First-principles data

m-zirconium dioxide, Nb-H pair (Nb_Zr–H_i), charge -1, spin 1/2, about C1 symmetry, nucleus: O with 2 Zr at 2.03 to 2.14 Å and 1 Nb at 2.08 Å, 2.08 Å from the atom with the most spin
functional: r2SCAN on HSE06 geometries
remark: in a test radical the isotropic part was over 25% off the all-electron value
a_iso(¹⁷O): 0.35 MHz
axial component of the ¹⁷O hyperfine tensor, (A∥ − A_iso)/2: -2.90 MHz

bixbyite indium(III) oxide (Ia-3), Al-Zn pair (AlIn–ZnIn), charge 0, spin 1/2, on the In site with 6 O at a mean 2.18 Å and the In site with 6 O at a mean 2.19 Å, about C1 symmetry, nucleus: O with 1 Al at 1.91 Å and 2 In at 2.21 to 2.23 Å, 2.61 Å from the atom with the most spin
functional: DD-PBE0 on HSE06 geometries
remark: a lower, rearranged state exists
a_iso(¹⁷O): -17.6 MHz
axial component of the ¹⁷O hyperfine tensor, (A∥ − A_iso)/2: -18.5 MHz
e²qQ/h for ¹⁷O: -2.72 MHz
site spin magnetisation (Voronoi-cell integration): 0.111 electrons

sapphire (aluminum oxide), Ca-vacancy pair (CaAl–VAl), charge -3, spin 1/2, about C1 symmetry, nucleus: O with 2 Al at 1.79 to 1.83 Å and 1 Ca at 2.07 Å, with the most spin
functional: DD-PBE0 on HSE06 geometries
a_iso(¹⁷O): -85.8 MHz
axial component of the ¹⁷O hyperfine tensor, (A∥ − A_iso)/2: -112 MHz
e²qQ/h for ¹⁷O: -13.2 MHz
site spin magnetisation (Voronoi-cell integration): 0.708 electrons

tetragonal germania, Al-Si pair (AlGe–SiGe), charge 0, spin 1/2, about Cs symmetry, nucleus: O with 3 Ge at 1.89 to 1.90 Å, 2.7 Å from the atom with the most spin, mean of 2 alike
functional: HSE06
a_iso(¹⁷O): -2.06 MHz
axial component of the ¹⁷O hyperfine tensor, (A∥ − A_iso)/2: -3.91 MHz
e²qQ/h for ¹⁷O: 7.75 MHz
quadrupolar asymmetry parameter ηQ: 0.19
site spin magnetisation (Voronoi-cell integration): 0.019 electrons
p-orbital spin population in the atom's PAW sphere: 0.017 electrons

C-type yttria, Bi-for-Y substitution (BiY), charge -3, spin 1/2, on the Y site with 6 O at a mean 2.28 Å, about C1 symmetry, nucleus: O with 3 Y at 2.14 to 2.26 Å, 3.26 Å from the atom with the most spin
functional: DD-PBE0 on HSE06 geometries
remark: this charge is never the stable one
a_iso(¹⁷O): -9.41 MHz
axial component of the ¹⁷O hyperfine tensor, (A∥ − A_iso)/2: -1.94 MHz
e²qQ/h for ¹⁷O: -1.15 MHz
site spin magnetisation (Voronoi-cell integration): 0.019 electrons

baddeleyite-type hafnia, S-F pair (S_O–F_i), charge 0, spin 1/2, on the O site with 3 Hf at a mean 2.08 Å, about C1 symmetry, nucleus: O with 3 Hf at 2.11 to 2.14 Å and 1 S at 2.24 Å, 2.24 Å from the atom with the most spin
functional: r2SCAN on HSE06 geometries
remark: this charge is never the stable one; in a test radical the isotropic part was over 25% off the all-electron value
a_iso(¹⁷O): -98.8 MHz
axial component of the ¹⁷O hyperfine tensor, (A∥ − A_iso)/2: -41.9 MHz

quartz (silica) (P3_221), S-Zr pair (SO–ZrSi), charge +1, spin 1/2, about C1 symmetry, nucleus: O with 2 Si at 1.60 to 1.62 Å, 3.05 Å from the atom with the most spin, the lower in isotropic coupling's size of 2 such
functional: PBEsol on HSE06 geometries
a_iso(¹⁷O): -1.80 MHz
axial component of the ¹⁷O hyperfine tensor, (A∥ − A_iso)/2: -3.15 MHz
e²qQ/h for ¹⁷O: -4.71 MHz
site spin magnetisation (Voronoi-cell integration): 0.019 electrons

monoclinic gallium(III) oxide, Li-Si pair (LiGa–SiGa), charge 0, spin 1/2, on the Ga site with 4 O at a mean 1.84 Å and the Ga site with 4 O at a mean 1.84 Å, about C1 symmetry, nucleus: O with 3 Ga at 1.85 to 1.99 Å, 2.53 Å from the atom with the most spin
functional: HSE06
a_iso(¹⁷O): -28.5 MHz
axial component of the ¹⁷O hyperfine tensor, (A∥ − A_iso)/2: -20.0 MHz
e²qQ/h for ¹⁷O: 3.87 MHz
quadrupolar asymmetry parameter ηQ: 0.01
site spin magnetisation (Voronoi-cell integration): 0.112 electrons
s-orbital spin population in the atom's PAW sphere: 0.004 electrons